Relaxed structures from a DFT study of Sc on Al's site next to a vacancy of N in AlN (P63mc)

They can include metastable forms, forms that only their symmetry keeps from distorting, and reference structures, such as a clean host or a free molecule. Many lattices were held, and may come from another functional. Learned potentials proposed many of the starting structures, and made any amorphous part.

A supercell with the defect (79 Al, 79 N and 1 Sc atoms, charge -2, net moment 1 μB), relaxed in HSE06:
159
Lattice="-12.4285 0 0 6.2142 -5.3817 9.9579 -1.5536 13.4542 0" pbc="T T T"
Al -4.662 4.48 0.005
Al -1.567 4.504 0.004
Al -12.465 7.194 0.009
Al -1.696 9.809 0.012
Al -10.917 9.869 0
Al -12.421 12.563 0.001
Al -3.124 7.287 0.092
N -10.857 -0.882 1.904
N -7.765 -0.902 1.895
N -4.663 -0.89 1.903
N -1.544 -0.89 1.91
N -9.315 1.795 1.887
N -6.219 1.783 1.889
N -3.106 1.79 1.901
N 0.009 1.79 1.895
N -10.875 4.485 1.891
N -7.77 4.478 1.891
N -4.672 4.456 1.904
N -1.545 4.462 1.903
N -9.323 7.175 1.893
N -6.215 7.161 1.907
N -0.003 7.172 1.912
N -10.867 9.866 1.903
N -7.772 9.862 1.901
N -3.104 7.062 2.024
N -4.676 9.872 2.04
N -1.491 9.898 1.97
Al -3.089 8.941 2.375
Al -10.866 0.9 2.484
Al -7.767 0.891 2.48
Al -4.662 0.895 2.486
Al -1.55 0.895 2.486
Al -9.323 3.588 2.477
Al -6.219 3.573 2.479
Al -3.109 3.585 2.491
Al 0.004 3.579 2.483
Al -4.673 6.246 2.52
Al -1.541 6.247 2.524
Al -10.875 6.282 2.482
Al -7.769 6.279 2.476
Al -9.319 8.971 2.485
Al -6.209 8.965 2.499
Al 0.01 8.975 2.507
Al -10.873 11.658 2.49
Al -7.76 11.655 2.484
Al -4.657 11.655 2.496
Al -1.538 11.667 2.498
N -9.317 -1.791 4.394
N -6.214 -1.791 4.391
N -3.106 -1.774 4.408
N 0.007 -1.775 4.407
N -7.767 0.897 4.376
N -4.664 0.901 4.391
N -1.554 0.904 4.388
N 1.56 0.902 4.378
N -9.327 3.592 4.365
N -6.214 3.574 4.37
N -3.112 3.585 4.392
N -0.003 3.578 4.376
N -7.773 6.28 4.367
N -4.682 6.261 4.421
N -1.53 6.261 4.418
N 1.561 6.283 4.376
N -9.319 8.974 4.387
N -6.231 8.956 4.409
N -3.087 8.956 4.375
N 0.02 8.964 4.409
Al -7.767 4.485 4.949
Al -3.104 7.172 4.949
Al -4.645 9.854 4.922
Al -7.768 -0.89 4.983
Al -4.66 -0.894 4.981
Al -1.551 -0.891 4.983
Al 1.559 -0.886 4.989
Al -9.319 1.804 4.975
Al -6.221 1.793 4.98
Al -3.108 1.793 4.982
Al 0.006 1.788 4.975
Al -4.672 4.473 4.99
Al -1.552 4.474 4.986
Al 1.546 4.488 4.969
Al -9.315 7.175 4.972
Al -6.229 7.166 4.994
Al 0.01 7.172 4.989
Al -7.767 9.866 4.983
Al -1.554 9.862 4.951
Al 1.559 9.867 4.987
N 3.114 1.806 6.849
N -7.737 4.495 6.808
N 1.5 4.51 6.84
N -6.215 -3.577 6.883
N -3.107 -3.589 6.855
N 0.004 -3.581 6.869
N 3.113 -3.581 6.887
N -7.769 -0.885 6.884
N -4.665 -0.891 6.883
N -1.555 -0.895 6.883
N 1.561 -0.883 6.887
N -6.22 1.794 6.878
N -3.111 1.791 6.883
N 0.001 1.776 6.863
N -4.669 4.474 6.886
N -1.574 4.478 6.874
N -9.307 7.186 6.861
N -6.224 7.172 6.889
N -3.109 7.169 6.869
N -0.003 7.186 6.878
Al -3.106 8.967 7.44
Al -6.22 -1.784 7.472
Al -3.109 -1.799 7.451
Al 0.006 -1.788 7.461
Al 3.108 -1.785 7.476
Al -7.789 0.922 7.486
Al -4.671 0.904 7.474
Al -1.55 0.898 7.475
Al 1.575 0.93 7.496
Al -6.239 3.595 7.473
Al -3.118 3.588 7.479
Al -0.018 3.571 7.458
Al 3.112 3.644 7.519
Al -7.782 6.252 7.496
Al -4.666 6.277 7.461
Al -1.551 6.275 7.458
Al 1.566 6.296 7.469
Al -6.211 8.968 7.456
Al -0.001 8.974 7.466
Al 3.113 8.968 7.476
N -0.127 3.507 9.32
N 1.561 6.427 9.33
N -4.652 -4.471 9.361
N -1.556 -4.487 9.353
N 1.543 -4.463 9.367
N 4.678 -4.458 9.373
N -6.22 -1.778 9.37
N -3.116 -1.794 9.358
N -0.008 -1.798 9.365
N 3.107 -1.796 9.375
N -4.68 0.908 9.373
N -1.575 0.877 9.372
N 1.549 0.869 9.387
N 4.633 0.912 9.383
N -6.257 3.595 9.37
N -3.148 3.593 9.374
N -7.739 6.307 9.387
N -4.657 6.282 9.366
N -1.554 6.278 9.365
Sc 1.757 4.364 9.828
Al -3.104 -3.587 9.944
Al -0.007 -3.588 9.946
Al -4.666 -0.887 9.949
Al -1.56 -0.904 9.948
Al -3.104 7.17 9.947
Al -6.205 -3.576 9.952
Al 3.11 -3.591 9.954
Al -3.117 1.799 9.951
Al -0.003 1.775 9.956
Al -1.567 4.472 9.951
Al 0.006 7.186 9.951
Al 3.127 7.185 9.955
